| formula | symmetry | theory | result |
|---|---|---|---|
| CuVO2 | C2/m | r2SCAN+U | density 5.36 g/cm³; energy above competing phases 36 meV/atom |
| La3MoO6 | C2/m, #12 | r2SCAN | density 6.17 g/cm³; energy above competing phases 49 meV/atom; cohesive energy 6.69 eV/atom |